DFT results

Calculations on the Ir3Os–a-ZrO2 interface with r2SCAN (remark: a learned potential made the glass) yield a work function Φ of the detached electrode of 5.054 eV and a work of separation with slabs frozen at the interface geometry of 1.962 J m⁻².

Calculations on the NiGe(011)–Fe(110) interface with r²SCAN+rVV10 yield an interfacial cleavage energy of 3.22 J m⁻², a work of adhesion (lesser of the work of separation and twice the metal surface energy) of 3.22 J m⁻², a Young contact angle θ_Y of 82 ° and an interface spacing of 1.79 angstrom.

Calculations on YSb on AlGaAs2(110) with r2SCAN yield an interfacial energy of 0.60 J m⁻².

With r²SCAN+rVV10 with HSE06 band edges, we obtain for InGaAs2(100) [zincblende (110)] grown on Ca2Nb2O7(110) a VBO (film − the substrate) of 2.36 eV and a CBO (film − the substrate) of 0.00 eV.